DFT results

Q: What does r2SCAN+rVV10 give for the Cd₂SnSe₄ (110) surface (I-4)?
A: The specific surface energy is 0.69 J/m2.

Task: estimate the PBEsol result for the Bi₂Os₂O₇ (100) surface (Fd-3m).
Answer: specific surface energy 0.90 J/m2

Q: What does r2SCAN give for the BaMg₂Bi₂ (11-20) surface (P-3m1)?
A: The specific surface energy is 0.53 J/m2.

Task: estimate the r2SCAN+rVV10 result for the ScSbTe₃ (103) surface (Pnma).
Answer: specific surface energy 0.29 J/m2

Q: What does r2SCAN give for the (130) surface of Sc5Rh2Ga4 (Pbam)?
A: The specific surface energy is 1.57 J/m2.

Task: estimate the r2SCAN result for the Tb₂MgGe₂ (211) surface (P4/mbm).
Answer: specific surface energy 1.27 J/m2

Task: estimate the r2SCAN result for the CaCuBi (10-13) surface (P6₃/mmc).
Answer: specific surface energy 0.69 J/m2

Q: What does r2SCAN+rVV10 give for a (213)-oriented surface of SnSe₂ (tin(IV) selenide) (I4/mcm)?
A: The specific surface energy is 0.30 J/m2.

Q: What does r2SCAN give for the La₆Ir₃Ga (20-1) surface (P2₁/m)?
A: The specific surface energy is 0.60 J/m2.

Q: What does r2SCAN give for the Zr₃Zn₂O (310) surface (P4₁32)?
A: The specific surface energy is 1.67 J/m2.

Task: estimate the r2SCAN result for the (101) surface of SnGe3 (P-4m2).
Answer: specific surface energy 0.93 J/m2

Task: estimate the r2SCAN result for the (10-11) surface of Hf2NiAl3 (R-3m) (no spin).
Answer: specific surface energy 1.95 J/m2

Q: What does r2SCAN give for the Zr₄PdGa (001) surface (I422)?
A: The specific surface energy is 1.78 J/m2.

Task: estimate the r2SCAN result for the Mg₆Pb₂Si (110) surface (Immm).
Answer: specific surface energy 0.50 J/m2

Q: What does r2SCAN give for the W₅N₆ (11-22) surface (P6₃/mcm)?
A: The specific surface energy is 2.75 J/m2.

Q: What does r2SCAN give for the La₂SnSb (010) surface (Cmcm)?
A: The specific surface energy is 0.61 J/m2.

Task: estimate the r2SCAN+rVV10 result for a (120)-oriented surface of PtS (platinum monosulfide) (P4₂/m).
Answer: specific surface energy 1.34 J/m2

Q: What does r2SCAN give for the (001) surface of Sc2Mg2Pd (I4/mmm)?
A: The specific surface energy is 0.81 J/m2.

Task: estimate the r2SCAN+rVV10 result for the (113) surface of CdZnTe2 (P-4m2).
Answer: specific surface energy 0.54 J/m2

Q: What does r2SCAN give for the Sc₂AuZn₁₆ (10-11) surface (R3m)?
A: The specific surface energy is 1.18 J/m2.

Q: What does r2SCAN+rVV10 give for the AuAlSe₂ (100) surface (P4₂/m)?
A: The specific surface energy is 0.29 J/m2.

Q: What does r2SCAN give for the (100) surface of Fe2TiGa (Fm-3m)?
A: The specific surface energy is 1.93 J/m2.

Q: What does r2SCAN+rVV10 give for the (110) surface of Zr2Al3 (Fdd2)?
A: The specific surface energy is 2.14 J/m2.

Q: What does r2SCAN give for the (0001) surface of Fe5Si3 (P63/mcm)?
A: The specific surface energy is 1.84 J/m2.